{"formula": "the aqueous cleavage of the Si-O bond of SiF3-OSiF3 (a cluster model of SiO2) by HF2⁻", "case": "3 further explicit waters, etchant at 1 mol/L, associative path", "xc": "PBE0-D3(BJ)/SMD//B3LYP-D4", "remark": "this method missed its lab check; no saddle was found, so a constrained structure stands in for it", "G(TS1) − G(separated reactants) for Si–O bond formation with H transfer at 25 °C [kJ mol⁻¹]": 60.9}
{"formula": "periclase (magnesium oxide)", "case": "substitutional Gd impurity at the Mg site, q = +1, n_def = 1 × 10²⁰ cm⁻³, no scattering by free carriers", "xc": "HSE06 (partly with r2SCAN force constants) + T-matrix and Boltzmann transport", "remark": "the same calculation in r2SCAN missed its lab check on dopants that give free carriers; the defect's scattering is probably a little low", "κL at 200 K [W/(m·K)]": 49.3, "κL at 400 K [W/(m·K)]": 28.6, "κL at 600 K [W/(m·K)]": 19.5}
{"formula": "Si(OSiH₃)(CH₃)₂-OSiH₃ + H2O reaction (aqueous, H₃PO₄-assisted, Si-O cleavage, low-k OSG cluster model)", "case": "extra explicit H2O: 3, etchant: 1 mol/L, pathway: direct, no adduct", "xc": "PBE0-D3(BJ)/SMD//B3LYP-D4", "remark": "this method missed its lab check", "Gibbs free energy of the reactant complex relative to the separated reactants at 25 °C [kJ mol⁻¹]": 21.5, "free energy of activation (ΔG‡) measured from the separate reactants for replacing one Si-O bond by a new Si-O bond with 4 hydrogen transfers at 25 °C [kJ mol⁻¹]": 102.5, "product-complex free energy at 25 °C, referenced to the free reactants [kJ mol⁻¹]": 34.1}
{"formula": "gaseous CrCl4⁺", "case": "doublet, cation of: chromium tetrachloride", "xc": "ωB97X-D3(BJ)", "distance from central Cr to ligand Cl [angstrom]": 2.022, "smallest ∠(Cl–Cr–Cl) [deg]": 108, "widest angle at chromium between two Cr–Cl bonds [deg]": 110}